First-principles data

r²SCAN+rVV10 run on Cl-covered W(110) at a coverage of 4.7 Cl atoms/nm², starting from the clean surface, 0.85 nm² cell (remark: from a provisional projection) finished: mean Cl-W ICOHP (added Cl bonded to 3 W) = -2.21 eV, mean Cl-W bond order ICOBI (added Cl bonded to 3 W) = 0.31